{"compound": "GaIn₂N₅Sc₂", "space_group": "R3m", "system": "ε_biax = +0.75% in the (0001) plane", "method": "TPSS", "directional harmonic mean hole mass ⟨1/mh*⟩⁻¹ [m_0]": 0.682}